Simulation summary

| formula | space group | system | functional | calculated E_g [eV] |
|---|---|---|---|---|
| K2SrH2Br2 | P4/mmm | keeping the K2CaH2Br2 lattice | HSE03 | 3.7 |